Calculated properties

Within HSE06 hybrid DFT, copper niobium antimonide (CuNb2Sb3) (No. 115) is found to have a formation energy of -0.28 eV/atom.

scandium titanium tin nitride (Sc3TiSn2N2) (No. 156) was studied in DFT (PBEsol), where its formation energy equals -1.37 eV/atom.

CHfSZr (No. 187) was studied in r2SCAN meta-GGA, where its formation energy equals -1.56 eV/atom.

silver lithium cadmium oxide (AgLiCdO2) (No. 12) was studied in DFT (PBEsol), where its formation energy equals -0.88 eV/atom.

Within r²SCAN+D3(BJ), BiInPTl (No. 9) is found to have a formation energy of 0.02 eV/atom.

Pb4SnTe5 (I4/mmm) was studied in DFT (PBEsol), where its formation energy equals -0.36 eV/atom.

lithium cobalt gallium selenide (LiCo2GaSe4) (No. 121) was studied in r2SCAN meta-GGA, where its formation energy equals -0.68 eV/atom.

Within r2SCAN meta-GGA, tantalum vanadium silicide (TaVSi) (No. 74) is found to have a formation energy of -0.51 eV/atom.

intermetallic Ni2InSn (No. 123) was studied in DFT (PBEsol), where its formation energy equals -0.10 eV/atom.

LaSb2Se2Y3 (No. 6) was studied in r2SCAN meta-GGA, where its formation energy equals -1.76 eV/atom.

As5In8Sb3 (No. 160) was studied in PBEsol+D3(BJ) (remark: doubtful: it includes the strain energy of another functional's geometry), where its formation energy equals -0.04 eV/atom.

Within r2SCAN meta-GGA, BaPdSn (P63/mmc) is found to have a formation energy of -0.71 eV/atom.

intermetallic Fe2Pd (No. 65) was studied in DFT-LDA, where its formation energy equals 0.12 eV/atom.

iron thiogermanate (No. 121) was studied in PET-OMat-S (machine-learned potential), where its formation energy equals -0.25 eV/atom.

Within SCAN+rVV10, Hg5S4Te (No. 119) (remark: doubtful: it includes the strain energy of another functional's geometry) is found to have a formation energy of -0.17 eV/atom.

titanium hafnium niobium carbide (TiHf2Nb3C3) (No. 146) was studied in HSE06 hybrid DFT, where its formation energy equals -0.66 eV/atom.

Within PET-MAD-S 1.6 (machine-learned potential), Sr4MgS5 (I4/mmm) is found to have a formation energy of -2.27 eV/atom.

Within DFT (PBEsol), AsGa2O8Ta (No. 65) is found to have a formation energy of -1.96 eV/atom.

B3Ga2P5 (No. 44) was studied in SCAN (remark: doubtful: it includes the strain energy of another functional's geometry), where its formation energy equals -0.31 eV/atom.

Within r²SCAN+rVV10, chromium germanide (CrGe2) (No. 180) (remark: doubtful: it includes the strain energy of another functional's geometry) is found to have a formation energy of 0.20 eV/atom.

HfCoP (P-6m2) was studied in HSE06 hybrid DFT, where its formation energy equals -0.90 eV/atom.

SnSi4O9 (C2) was studied in r²SCAN+rVV10, where its formation energy equals -2.73 eV/atom.

PbSSeSn (No. 25) was studied in DFT-LDA, where its formation energy equals -0.51 eV/atom.

Within N12, intermetallic AuAgIn (No. 129) is found to have a formation energy of -0.10 eV/atom.

Cu4KNb2S8Tl (No. 6) was studied in vdW-DF-C09 (remark: doubtful: it includes the strain energy of another functional's geometry), where its formation energy equals -0.90 eV/atom.

Within HSE06 hybrid DFT, C2N2TaW3 (No. 156) (remark: doubtful: it includes the strain energy of another functional's geometry) is found to have a formation energy of -0.21 eV/atom.

intermetallic Cr3FeAl4 (No. 123) was studied in PET-OMat-S (machine-learned potential) (remark: not the ground state), where its formation energy equals -0.09 eV/atom.

Within DFT (PBEsol), indium(III) phosphate (No. 65) is found to have a formation energy of -1.64 eV/atom.

titanium niobium tin carbide (TiNbSnC) (No. 187) was studied in DFT (PBEsol), where its formation energy equals -0.69 eV/atom.

Cs2Cd2SPo2 (C2/m) was studied in r2SCAN meta-GGA, where its formation energy equals -0.92 eV/atom.

C4GeNbSi4 (No. 8) was studied in DFT-LDA (remark: doubtful: it includes the strain energy of another functional's geometry), where its formation energy equals 0.14 eV/atom.

Within revTPSS, Cu2Se2SiTe2Zn (No. 42) (remark: doubtful: it includes the strain energy of another functional's geometry) is found to have a formation energy of -0.17 eV/atom.